Crystal	Case	Functional	Mean length of the stretching bonds [Å]
alpha-cristobalite SiO2 (101) surface carrying 4.9 × 10¹⁴ single silanols/cm²	band of the O-H stretch of OH bonded to Hf and Si (one mode per cell) at the reacting site before the step Hf-O-H* + Zr(NMe2)4 → Hf-O-Zr(NMe2)3* + HNMe2 (earlier: HfCl4 binds at O-H and loses Cl as HCl, then H2O replaces the grafted group's Cl with OH, releasing HCl (three times)), lateral cell size 1.6 nm²	PBEsol	0.982